Calculated properties

Compound  Space group  System  Functional  Remark  Result
pristine GaN(101̄0)  -  ordered monolayer of the sulfonic acid C4H10O3S (R-SO3H → RSO3* + H*, R = butyl, H* on a surface anion), 3.04 molecules/nm², 1 per cell  rev-vdW-DF2  not checked against measurements  grafting energy per molecule from the vapour onto the ungrafted surface (favourable when negative) -4.10 eV; area-normalized reaction energy with respect to the uncoated substrate and the vapor (negative values favorable) -12.5 eV/nm²
zinc-blende ZnSe  F-43m  Se on Zn's site, net spin 0 μB at charge 0 and 1 μB at charge -1  DFT-r2SCAN  a lower electronic state was found; one vibration describes it poorly; such barriers missed their lab check, and real ones can be far lower  classical activation energy for electron capture at charge 0, from the CC diagram 0.10 eV
O vacancy with added F near the interface of amorphous Al₂O₃ on SnO(001)  -  1.1 Å deep in a-Al₂O₃, measured from interface 1  HSE06+D3(BJ)  one site in one model  net spin moment, q = -1 0.00 Bohr magnetons; d(F–Al), shortest bond of the F atom, q = -1 1.811 angstrom; intrinsic atomic orbital (IAO) partial charge of F in charge state -1 -0.50 e
one adsorbed Ga atom on the bare (110) surface of InP  -  -  rev-vdW-DF2  the same calculation in r2SCAN+rVV10 missed its lab check on metal adatoms  Eb of the adatom relative to the free atom (negative = bound) -1.985 eV
3C-GaP  -  P_Ga, charge -1, spin 1/2, about C3v symmetry, nucleus: P with 1 P at 2.29 Å and 3 Ga at 2.35 to 2.36 Å, 2.29 Å from the atom with the most spin, mean of 3 alike  DFT-HSE06  the isotropic part lacks core polarization  smallest-magnitude principal value of the ³¹P hyperfine tensor 171 MHz; ³¹P hyperfine parameter Ayy (principal value of intermediate magnitude) 172 MHz; ³¹P HFC Azz (principal value of largest magnitude) 290 MHz
gas-phase dissociative ionization e⁻ + MgCl(NHtBu) → MgCl⁺ + NHtBu + 2 e⁻  -  -  CCSD(T)//ωB97X-D3(BJ)  not checked against measurements  thermodynamic threshold energy at 0 K 11.09 eV
bare Si(100) in the p(2×2) buckled-dimer reconstruction  -  Cl atom (in Cl3W; bonded to W) of reacted WCl5 (split into Cl3W (on Si) and 2 × Cl (on Si)), areal coverage of 0.85 per square nanometer  PBEsol ΔSCF on r²SCAN+rVV10 geometries  not checked against measurements; other products may be lower; less sure, as electrons probably drifted into a level that the hole pulls down  EB(Cl 2p3/2) − EB(Cl 2p3/2, Cl bonded to H in HCl gas) -3.55 eV
pyridine adsorbed on bare monoclinic ZrO2(001)  -  molecularly adsorbed at 0.93 per nm²  RPBE-D3//r²SCAN+rVV10  the surface is metastable, as it has a lower form; a bond of the surface opens  adsorption energy (negative if bound) -1.57 eV
the gas-phase ligand exchange ScH2Br + SiH4 → ScH3 + SiH3Br  -  -  collision-limit rate theory on PBE0-D3(BJ)//ωB97X-D3(BJ)  not checked against measurements; no saddle was found, and the real rate may be far lower  log10 k∞ at 100 °C (upper limit, k∞ in cm³ molecule⁻¹ s⁻¹) -30.2; log10 k∞ at 200 °C (upper limit, k∞ in cm³ molecule⁻¹ s⁻¹) -25.8; log10 k∞ at 300 °C (upper limit, k∞ in cm³ molecule⁻¹ s⁻¹) -22.9; log10 k∞ at 400 °C (upper limit, k∞ in cm³ molecule⁻¹ s⁻¹) -20.8
a-In–Ga–Zn–O with cation ratio In:Ga:Zn = 1:3:6  -  Zn atom (bonded to 4 O; 3.28 Å from the defect) at an O vacancy holding one H (charge +1; as H on metal; the missing O was bonded to 1 Ga and 3 Zn; nearest metals Zn at 1.8 Å, Zn at 1.8 Å, Zn at 2.7 Å, Zn at 2.9 Å and Ga at 2.9 Å)  LAK on r²SCAN geometries  such values missed their lab check; a learned potential made the glass; includes a lasting rearrangement of the glass  ⁶⁷Zn NQCC (C_Q) 15.9 MHz
(101) surface of α-cristobalite SiO₂ with a single-silanol density of 4.9 nm⁻²  -  C atom (in C6H16HfN2O; bonded to 3 H and C; one of 2 alike) of the adsorbed product of the step O-Hf(NEtMe)3* + O → O-HfO(NEtMe)2* + NEtMe (earlier: Hf(NEtMe)4 binds at O-H and loses NEtMe as HNEtMe), areal coverage of 0.61 per square nanometer  r²SCAN+rVV10  the product may have lower forms  carbon–hydrogen bond length 1.09 angstrom; C-C bond distance 1.53 angstrom; vertical offset Δz from the highest non-H atom of the pre-adsorption surface 2.0 angstrom
the reaction MoO2Cl2* → MoO2Cl* + Cl* on Si-terminated Mo3Si(110) precovered with 11.8 O per nm²  -  1.35 nm² cell  rev-vdW-DF2  this method missed its lab check on clean surfaces' barriers; the layer has a lower arrangement that the search missed; the surface itself rearranges; the layer rearranges into a higher form than its reference, and a lower one may exist; any barrier to entering the layer is left out  ETS relative to the gas-phase reactant -0.75 eV
ceria (CeO₂)  -  Rh_Ce  DD-RSH-CAM  -  300 K emission peak width (FWHM) for capture of a VBM hole by the -2 charge state 0.57 eV
adsorbed CH₃OH splitting into adsorbed CH₃ and OH on Ru(101̄5) predosed with 1.8 (EtCp) per nm²  -  periodic surface cell of 1.69 square nanometres  RPBE//rev-vdW-DF2  the clean surface was searched harder than the layer; only an estimate, as no saddle converged; the clean surface's cell may differ in width  ΔΔE_TS (covered − clean, each vs. gas phase) -0.23 eV
tetragonal (P42/nmc) ZrO2 with Sc on 9.38% of the cation sites and V on 9.38% of the cation sites  -  stress-free, one quasi-random Zr26Sc3V3O64 cell  DFT (LDA)  the same calculation in r2SCAN+rVV10 missed its lab check  ΔE vs. Pca2_1 -34.3 meV per formula unit
bare Ge(100) in the p(2×2) buckled-dimer reconstruction  -  C atom (bonded to H and 2 C, and to Ge of the surface) of intact adsorbed RuCp2, areal coverage of 0.78 per square nanometer  r²SCAN ΔSCF on r²SCAN+rVV10 geometries  not checked against measurements; partly dissociated, with a bond stretched by over 18%  core-level C 1s binding-energy shift (relative to C bonded to H, 2 C and Ru in gaseous RuCp2) -1.11 eV; initial-state part of the C 1s shift (relative to C bonded to H, 2 C and Ru in gaseous RuCp2) 0.82 eV; final-state (screening) part of the C 1s shift (relative to C bonded to H, 2 C and Ru in gaseous RuCp2) -1.93 eV
rutile GeO₂  -  N_O–Al_Ge, charge +1, spin 1/2, about C1 symmetry, nucleus: Ge with 5 O at 1.84 to 1.92 Å and 1 N at 1.94 Å, 1.94 Å from the atom with the most spin  DFT-HSE06  this charge is never the stable one  integrated spin magnetization in the atom's Voronoi volume -0.005 electrons; spin-up minus spin-down s occupation in the atom's PAW sphere -0.004 electrons; l = 1 component of the spin population in the atom's PAW sphere -0.007 electrons; d-orbital spin population in the atom's PAW sphere 0.001 electrons
ordered Hf₀.₅Zr₀.₅O₂  Pc, monoclinic  N_O, O site, 1 Hf + 2 Zr neighbours at a mean 2.11 Å, net moment 0 μB at charge +3 and 1 μB at charge +2, metastable form at charge +2  HISS + one-dimensional multiphonon theory with HSE06 coupling  it has rearranged away from the named sites; a lower electronic state was found; the carrier changes its orbital on the way; one vibration describes it poorly; from an extrapolated curve; near or past the s-wave limit, so it only shows fast capture; such values missed their lab check badly, and real capture can be far faster  direct multiphonon-emission cross section for conduction-band electron capture at room temperature, q = +3 1.3e-12 cm²
monoclinic HfO2  P21/c  Mn on Hf's site, charge -2, 5 unpaired electrons, no free-carrier scattering, 1e20 defects/cm³, averaged over directions  r²SCAN + T-matrix and Boltzmann transport  this method missed its lab check on dopants that give free carriers; the defect's scattering is probably a little low; leaves out scattering by the defect's spin or reorientation; the host's anharmonic force constants fit less well than usual  relative lowering of the 300 K lattice thermal conductivity 12 %; defect contribution to the thermal resistivity at room temperature 11 m K/kW
a-In-Ga-O (cation ratio In:Ga = 1:2)  -  O atom (neighbours Ga at 1.85 Å (which has 4 O), Ga at 1.87 Å (4 O), Ga at 1.91 Å (4 O); 2.35 Å from the defect) at an O vacancy (charge +2; the missing O was bonded to 4 Ga; nearest metals Ga at 2.1 Å, Ga at 2.1 Å, Ga at 2.1 Å, Ga at 2.2 Å and Ga at 3.3 Å), 1 eV smearing, energy calibration from the experimental ZnO peak position  r²SCAN with a full core hole  not checked against measurements; a learned potential made the glass  oxygen K-edge photoabsorption cross section at peak 1 of 4 1.03 Mb; maximum cross-section σ_max of O K-edge absorption peak 2 of 4 0.95 Mb; O K-edge XAS peak height (absolute cross section, 3rd of 4 peaks) 0.81 Mb; O K-edge absorption cross section at the 4th of 4 peaks 0.56 Mb
a-Ga-Zn-O (cation ratio Ga:Zn = 1:2)  -  O atom (bonded to 4 Zn; 3.60 Å from the defect) at interstitial H (charge +1; as a hydroxyl; nearest metals Zn at 2.3 Å, Zn at 2.4 Å, Ga at 2.5 Å, Zn at 2.5 Å and Zn at 2.5 Å)  LAK on r²SCAN geometries  such values missed their lab check; a learned potential made the glass  ¹⁷O NMR quadrupolar coupling parameter C_Q 1.41 MHz
interstitial O in non-crystalline In-Zn oxide of metal ratio In:Zn = 1:5  -  site that relaxes to a peroxide ion in charge state 0, with one O bonded to two In at 2.16 and 2.21 Å and the second O to two Zn at 1.97 and 2.00 Å  DFT-r2SCAN  a learned potential made the glass; not checked against measurements, and a related check on crystals missed; a single hole may be bound too weakly; one site in one model; includes a lasting rearrangement of the glass; a lower form of another sort isn't counted  (0/1-) thermodynamic transition level below the conduction band edge 0.69 eV; (1-/2-) thermodynamic transition level below the conduction band edge 0.85 eV; (0/1-) thermodynamic transition level above the valence band edge 0.17 eV; (1-/2-) thermodynamic transition level above the valence band edge 0.02 eV
MoO₂Cl₂* dissociation to MoOCl₂* + O* on CH₃/Mo(321) with 7.2 CH₃ species/nm²  -  periodic surface cell of 1.11 square nanometres  RPBE//rev-vdW-DF2  the layer rearranges into a higher form than its reference, and a lower one may exist; the saddle has no imaginary mode on a rigid slab; the search may have missed a lower arrangement of the layer  energy barrier for the surface reaction from the adsorbed initial state 0.39 eV
HfF₄(100)  -  ligand transfer F* + CH3COOH → CH3COO* + HF, which hands CH3COO to a top Hf atom (originally bonded to 6 F), in-plane supercell area: 1.52 nm2  transition-state theory on RPBE//r²SCAN+rVV10  r2SCAN+rVV10 missed its lab check on barriers  log10 of the pseudo-first-order rate constant in s⁻¹ per free site, from the gas at 1 Torr and 350 °C -4.8; log10 of the rate constant (s⁻¹) from the adsorbed state at 150 °C -0.9; log10 of the rate constant (s⁻¹) from the adsorbed state at 250 °C 1.7; log10 of the rate constant (s⁻¹) from the adsorbed state at 350 °C 3.4